Simulation summary

Ag2CuAsO4 [P1], Mg on Cu's site by r2SCAN with HSE06 band edges → trap level Et − Ev (+1/0) 0.99 eV, donor ionization energy (+1/0) 0.11 eV
BaSrGa2Si2 [P-3m1], (0001) surface, ending in Ga over Si and, on the other side, ending in Ba over Ga by r²SCAN → mean specific surface energy 0.88 J/m², isotropic part of the mean tensile surface stress 0.6 N/m
monoclinic YSc5N6 [C2/m, No. 12], Pm_Y defect, in the growth that favours it most by r2SCAN with HSE06 band edges → formation energy with the Fermi level at midgap 0.69 eV
Hf2Al4C5 [R-3m], (10-11) surface, ending in Al over C, Al, C and Al by r²SCAN → workfunction 4.79 eV
cubic scandium oxide [Ia-3, No. 206], (Al_Sc + N_O) complex by HSE (remark: the host may rearrange around Al_Sc–N_O(+3)) → trap level Et − Ev (+4/+3) 1.35 eV, trap depth Ec − Et (+4/+3) 4.34 eV, trap level Et − Ev (+3/+2) 1.47 eV, trap depth Ec − Et (+3/+2) 4.23 eV
triclinic Ge2O3F2(110) [P-1, No. 2], half a layer of F termination above GeF, from the bulk band edges by HSE → conduction band minimum below the vacuum level 5.32 eV
Cu2Zn0.25Mn0.75SiS4 [Pmn21, No. 31], randomly substituted solid solution by r²SCAN → formation energy per atom -0.70 eV per atom
pectolite (NaCa2Si3O8(OH)), V_Si defect, site 2i at 0.15 0.55 0.78 by HSE → trap level Et − Ev (−1/−2) 3.17 eV, trap depth Ec − Et (−1/−2) 3.59 eV, trap level Et − Ev (−2/−4) 4.23 eV, trap depth Ec − Et (−2/−4) 2.53 eV
monoclinic hafnium oxide [P21/c, No. 14], (F_O + H_i) complex by PBE0 → binding energy of the complex (> 0 is attractive) for F_O⁺¹ + H_i⁺¹ -> (F_O–H_i)⁺² -0.14 eV, binding energy of the complex (> 0 is attractive) for F_O⁺¹ + H_i⁻¹ -> (F_O–H_i)⁰ 0.44 eV, binding energy of the complex (> 0 is attractive) for F_O⁻¹ + H_i⁻¹ -> (F_O–H_i)⁻² 0.58 eV
monoclinic Sc6PTe3Se2(010) [C2/m, No. 12], TeSe termination above 2 Sc by r²SCAN → outward shift δz of outer Se atoms with respect to mid-slab 0.02 Å, outward shift δz of outer Te atoms with respect to mid-slab 0.19 Å
triclinic C20H14O2 [P-1, No. 2], Cl_O defect by r2SCAN+rVV10 with HSE06 band edges (remark: further charges may be stable) → number of unpaired electrons in the +1 charge state 0.00, number of unpaired electrons in the 0 charge state 1
Ag2GeTe3 [Cc], (11-1) surface, ending in half a plane of Ag over Ag and Te by r2SCAN+rVV10 → workfunction 5.40 eV
Mo0.65Mn0.35Te2 [P63/mmc, No. 194], randomly substituted solid solution by r2SCAN+rVV10 → formation energy per atom -0.25 eV per atom
rhombohedral La3Pt4(10-11) [R-3, No. 148], Pt termination above La by r²SCAN → mean specific surface energy 1.16 J/m², isotropic part of the mean tensile surface stress 1.1 N/m
Ag2Ti4O9 [C2/m], Sr on Ag's site, site 4i at 0.06 0 0.16 by r2SCAN with HSE06 band edges (remark: further charges may be stable) → ZPL energy for hole capture by the 0 charge state 2.75 eV, Franck-Condon shift dFC for capture of a hole by a center of charge 0 0.65 eV, mean phonon energy ħω for hole capture at q = 0 80 meV, Huang–Rhys factor S (lower bound, hole capture, q = 0) 8.2, classical barrier for nonradiative hole capture in charge state 0 1.68 eV, photoluminescence peak energy for radiative recombination of a valence-band hole with the defect in charge state 0 2.09 eV
trigonal CsTa3O6(SeO3)2 [P-3m1, No. 164], Mo_Ta defect, site 2d at 1/3 2/3 0.3 by HSE (remark: further charges may be stable) → trap level Et − Ev (+1/−2) 3.04 eV, trap depth Ec − Et (+1/−2) 1.10 eV